First-principles data

compound, space group, functional, result
orthorhombic FeOF, No. 29, r²SCAN+rVV10, magnetic moment 0.00 μ_B/atom
LiCu2VO4, Pmn21, "a learned potential, harmonic, on a structure that the potential relaxed and DFT didn't", "MLIP-predicted lowest ω_opt(Γ) (< 0 if imaginary) 45 1/cm; ω_max(Γ) (MLIP, no LO-TO splitting) 779 1/cm; phonon ω_min over cell-doubling q (ML potential, < 0 if imaginary) 35 1/cm; wavenumber of the largest imaginary mode from a machine-learned force field (written as negative, 0 if absent) 0 1/cm; maximum phonon frequency (machine-learning potential) 836 1/cm; average phonon frequency from a machine-learning interatomic potential 333 1/cm"